We ran r²SCAN+D3(BJ) on a neutral Mg-on-Te antisite (4-fold site) in MgGa2Te4 (space group R-3m) (28-atom cell) and found that its average outward movement of the atoms coordinating the defect site is 0.192 Å and its largest host-atom relaxation distance is 0.246 Å.